First-principles data

α-Al2O3, Mg–Zn complex (Mg_Al–Zn_Al), charge -1, spin 1/2, about C1 symmetry, nucleus: O with 2 Al at 1.86 to 1.97 Å, 1 Mg at 1.98 Å and 1 Zn at 2.08 Å, with the most spin
functional: PBEsol on HSE06 geometries
remark: HSE06, which gave the structure, may spread the hole too far
isotropic ¹⁷O hyperfine coupling a: -21.8 MHz
axial ¹⁷O hyperfine coupling b (A∥ = a + 2b): -57.2 MHz
quadrupole coupling eQVzz/h of ¹⁷O: -7.04 MHz
net spin on the atom (in its Voronoi cell): 0.360 electrons

m-ZrO2, C–Sc complex (C_O–Sc_Zr), charge +1, spin 1, on the O site with 3 Zr at a mean 2.09 Å, about C1 symmetry, nucleus: O with 1 Sc at 2.19 Å and 3 Zr at 2.19 to 2.24 Å, 2.68 Å from the atom with the most spin
functional: DD-PBE0 on HSE06 geometries
isotropic ¹⁷O hyperfine coupling a: -7.88 MHz
axial ¹⁷O hyperfine coupling b (A∥ = a + 2b): -2.43 MHz
quadrupole coupling eQVzz/h of ¹⁷O: -0.66 MHz
net spin on the atom (in its Voronoi cell): 0.040 electrons

α-quartz GeO2 (space group P3_121), Si–Y complex (Si_Ge–Y_Ge), charge 0, spin 1/2, about C1 symmetry, nucleus: O with 1 Ge at 1.80 Å and 1 Y at 2.48 Å, with the most spin
functional: r2SCAN on HSE06 geometries
remark: a lower, rearranged state exists; in a test radical the isotropic part was over 25% off the all-electron value
isotropic ¹⁷O hyperfine coupling a: -94.9 MHz
axial ¹⁷O hyperfine coupling b (A∥ = a + 2b): -126 MHz

monoclinic HfO2 (space group P21/c), Ca on Hf's site next to Ta on Hf's site, charge 0, spin 1/2, about C1 symmetry, nucleus: O with 2 Hf at 2.04 to 2.11 Å, 1 O at 2.12 Å and 1 Ca at 2.35 Å, with the most spin
functional: HSE06
remark: this charge is never the stable one
isotropic ¹⁷O hyperfine coupling a: -46.9 MHz
axial ¹⁷O hyperfine coupling b (A∥ = a + 2b): -96.1 MHz
quadrupole coupling eQVzz/h of ¹⁷O: -10.4 MHz
field-gradient asymmetry η: 0.27
net spin on the atom (in its Voronoi cell): 0.603 electrons
net s spin on the atom (in its PAW sphere): 0.010 electrons